Simulation summary

monoclinic InSbSeTe2 [C2/m]; r2SCAN+D4 (remark: doubtful: it includes the strain energy of another functional's geometry); heat of formation: -0.4 eV atom⁻¹
monoclinic ordered Ga0.75Al0.25Sb0.25P0.75 [Pm]; MS-PBEl (remark: doubtful); effective mass of electrons: 0.21 m_e
orthorhombic TaW3 [Immm], +2% equibiaxial strain in (001); PET-OMAD-S (machine-learned potential); strain energy: 15.12 meV per atom; average of the two in-plane principal stresses (tension taken as positive): 7.337 GPa
hexagonal Co3CrIr3V [P-6m2]; MACE-MPA-0 (machine-learned potential); frequency of the lowest Γ-point optical mode (negative values denote imaginary frequencies): 98.16 cm^-1